DFT results

| Crystal | Symmetry | System | Functional | Calculated band gap [eV] | observed |
|---|---|---|---|---|---|
| PbGa2Te4 | No. 12 | - | DFT-PBEsol | 0.00 | - |
| C54 TiGe2 | Fddd | +2% biaxial strain in the (100) plane | r2SCAN+D3(BJ)-ATM | 0.00 | unstrained TiGe2 (Fddd): band gap 0 eV (metallic, no gap) |